DFT results

Crystal	Case	Method	Remark	Polarisation switching barrier [meV per formula unit]	Energy of the polarization-reversed state with respect to the starting state, for a fixed dopant arrangement [meV per formula unit]	P_sp (half the switching charge along c) [μC cm⁻²]
polar o-HfO₂ co-doped on the cation sublattice with Si (3.12%) and Ti (3.12%)	stress-free, one quasi-random Hf30SiTiO64 cell, uniform polarization reversal with oxygen crossing the cation planes, through Pbcm	LDA	not checked against measurements	158.0	-1.1	72.6